First-principles data

Within HSE06 on r2SCAN geometries, a Ga atom (bonded to 4 O and 1 H; to 5 O without the defect; 1.72 Å from the defect) at an O vacancy holding one H (charge -1; as H on metal; the missing O was bonded to 1 In, 1 Ga and 1 Zn; nearest metals Zn at 1.5 Å, Ga at 2.0 Å, In at 2.8 Å, In at 3.2 Å and Ga at 3.3 Å) in a-InGaZnO4 (cooling rate 270 K/ps) (remark: such values missed their lab check; a learned potential made the glass; it may ionize in a larger cell; metals trap two of the electrons, and in HSE06 such forms are almost never as stable as charge +1) is found to have a ⁷¹Ga quadrupole coupling C_Q (eQV_zz/h) of 9.8 MHz.